Calculated properties

Pr3RhTe4 (praseodymium rhodium telluride) (R3m), (21-31) surface plane; r2SCAN+rVV10; surface energy 0.7 J m⁻²
Be2 O5 Te1 (C2/c), (100) surface plane; r2SCAN meta-GGA; VBM depth below vacuum 8.5 eV